Calculated properties

Ru(0001) slab with an AlF adsorbate layer, 1.02 nm² surface supercell | r2SCAN+rVV10//rev-vdW-DF2 (remark: not checked against measurements; at best metastable in rev-vdW-DF2; lies above a mixture of thinner and denser layers in rev-vdW-DF2) | average binding energy per adsorbate at 12.8 per nm², with negative meaning bound: -3.71 eV